First-principles data

Co3NiSe4S4 (No. 12) was studied in DFT (r2SCAN) (remark: doubtful: it includes the strain energy of another functional's geometry), where its ΔE_mix vs. C2/m Co3NiSe8 and C2/m Co3NiS8 equals -0.196 meV/atom.